{"formula": "amorphous mixed oxide of indium, gallium and zinc in the atomic proportions 2:1:3", "case": "Zn atom (bonded to 4 O; 3.62 Å from the defect) at an O vacancy holding one H (charge -1; as H on metal; the missing O was bonded to 2 In and 2 Zn; nearest metals Zn at 1.8 Å, Zn at 1.9 Å, In at 2.4 Å, In at 3.1 Å and Zn at 3.5 Å)", "xc": "HSE06 on r2SCAN geometries", "remark": "such values missed their lab check; a learned potential made the glass; the structure isn't a minimum in HSE06; it may ionize in a larger cell; metals trap two of the electrons, and in HSE06 such forms are almost never as stable as charge +1", "⁶⁷Zn quadrupolar coupling constant C_Q [MHz]": 20.4}
{"formula": "free-standing 6-cation-layer film of hexagonal P-3m1 La₂O₃ with (0001) faces", "case": "indexed on a 3.9 × 3.9 × 6.1 Å cell, 2×2 cell, bare, doped with 2 Sr for La and 1 O vacancy per 53 Å² cell, dopants in the middle layers", "xc": "LDA on r2SCAN+rVV10 geometries", "remark": "not checked against measurements", "solution energy (taking up rock-salt SrO and giving off hexagonal La2O3) [eV per Sr]": 0.666, "absolute change in vacuum-level offset upon doping [eV]": 0.19}
{"formula": "freestanding (001)-oriented monoclinic ZrO₂ (P21/c) thin film with a thickness of 6 cation layers", "case": "with 3 H2O taken up on each face per 27 Å² cell", "xc": "r2SCAN on r2SCAN+rVV10 geometries", "remark": "not checked against measurements; sensitive to the arrangement of H", "abs. face-to-face vacuum-level offset [eV]": 0.00}
{"formula": "Cu", "sg": "Fm-3m", "case": "cleavage through a sheet of Bi on Cu sites in the (111) plane, 18.09 Bi per nm² or 1 per primitive cell of the plane, neutral cell, cut between atomic planes 2.06 Å apart", "xc": "PBEsol on rescaled r2SCAN geometries", "remark": "the same calculation in r2SCAN missed its lab check; the guests by themselves already part the crystal", "segregation energy per Bi atom from the bulk to the relaxed fracture surface (negative for an embrittler) [eV]": -0.72, "relative change in relaxed cleavage energy compared with the pristine crystal [%]": -63.8}
{"formula": "amorphous InGaZnO4 with 6.9 OH per nm²", "case": "band of the In-O stretch of OH bonded to Al and In (mixed with the skeletal bend at Al bonded to two C and two O; one mode per cell) at the reacting site after the step O-H* + AlMe3 → O-AlMe2* + CH4, 1.2 nm² cell", "xc": "r2SCAN+rVV10", "remark": "such values missed their lab check in r2SCAN+rVV10; one small patch, and a learned potential made the glass; the product may have lower forms", "harmonic frequency [1/cm]": 364}
{"formula": "β-Ga2O3", "sg": "C2/m", "case": "Al on Ga's site next to Li on Ga's site, charge +1, spin 3/2, on the Ga site with 4 O at a mean 1.84 Å and the Ga site with 6 O at a mean 2.00 Å, about C1 symmetry, nucleus: O with 3 Ga at 1.85 to 2.00 Å, 4.98 Å from the atom with the most spin", "xc": "PBEsol on HSE06 geometries", "remark": "the ground state is unsure", "¹⁷O isotropic hyperfine coupling constant [MHz]": -9.15, "¹⁷O dipolar hyperfine coupling T (A∥ = a_iso + 2T) [MHz]": -10.9, "¹⁷O quadrupole coupling constant [MHz]": 2.09, "integrated spin magnetization in the atom's Voronoi volume [electrons]": 0.202}
{"formula": "unsupported ZnO(110) film (NaCl structure, Fm-3m, 10 cation layers)", "case": "2×2 cell, with 3 H2O taken up on each face per 51 Å² cell", "xc": "r2SCAN+rVV10", "remark": "not checked against measurements", "Δd_1,2/d_bulk (cation layers counted from the surface, average of both surfaces) [%]": 8.0, "Δd_2,3/d_bulk (cation layers counted from the surface, average of both surfaces) [%]": -2.5, "Δd_3,4/d_bulk (cation layers counted from the surface, average of both surfaces) [%]": 1.4, "Δd_4,5/d_bulk (cation layers counted from the surface, average of both surfaces) [%]": -0.9, "Δd_5,6/d_bulk (cation layers counted from the surface, average of both surfaces) [%]": 0.7}
{"formula": "α-alumina", "sg": "R-3c", "case": "Niᵢ, charge +2, spin 1, about S6 symmetry, nucleus: Al with 6 O at 1.81 to 2.08 Å, 2.83 Å from the atom with the most spin, mean of 6 alike", "xc": "HSE06", "remark": "the isotropic part lacks core polarization", "a_iso(²⁷Al) [MHz]": -0.97, "²⁷Al anisotropic hyperfine constant b (A∥ = a + 2b) [MHz]": 0.77}
{"formula": "A-type lanthanum oxide", "case": "Ni_La, net spin 4 μB at charge +1 and 3 μB at charge 0", "xc": "HISS", "remark": "the same atoms are lower as another defect; the host also self-traps holes; such values missed their lab check", "vertical optical emission energy, defect to valence band, charge 0 before capture [eV]": 0.11, "vertical photoionisation energy for hole release from charge state +1 [eV]": 2.50}
{"formula": "reaction Ru(C6H6)(chd)* → Ru(cyclo[CH2CHCHCHCHCH])(C6H6)* + H* on Al-terminated RuAl(100) precovered with 22.3 Ru per nm²", "case": "1.61 nm² cell, chd: 1,3-cyclohexadiene", "xc": "rev-vdW-DF2", "remark": "this method missed its lab check on clean surfaces' barriers; the surface itself rearranges; an adsorbate's ring lies on the surface, and has nearly left its metal; it may split as it lands; the barrier may be far too high, as the path may not begin at the reactant's lowest pose; the saddle has no imaginary mode on a rigid slab; the program warned about an electronic state; the search may have missed a lower arrangement of the layer; DFT didn't follow the whole path", "forward barrier E_a,fwd, referenced to the adsorbed reactant [eV]": 1.44}
{"formula": "the reaction Pt(CH2CHCH2)2* → Pt(CH2CHCH2)* + CH2CHCH2* on Si-terminated PtSi(011) (axes b < a < c) precovered with 3.8 CH3 per nm²", "case": "1.58 nm² cell", "xc": "harmonic transition-state theory on RPBE//rev-vdW-DF2", "remark": "the layer rearranges into a higher form than its reference, and a lower one may exist; only an estimate, as no saddle converged; may be too fast, as any rise to the separated fragments isn't counted", "log10 k_f(200 °C) in s⁻¹": 10.3, "log10 k_f(300 °C) in s⁻¹": 10.8, "log10 k_f(400 °C) in s⁻¹": 11.3, "log10 of the reactive sticking probability at 300 °C, assuming no blocking by the layer": -5.8}
{"formula": "Si (silicon)", "case": "Te_Si–C_Si complex, charge +1, spin 1/2, about C3v symmetry, nucleus: Si with 1 C at 1.92 Å and 3 Si at 2.36 to 2.41 Å, 1.92 Å from the atom with the most spin, mean of 3 alike", "xc": "r2SCAN on HSE06 geometries", "remark": "sensitive to the k-mesh", "integrated spin magnetization in the atom's Voronoi volume [electrons]": -0.002}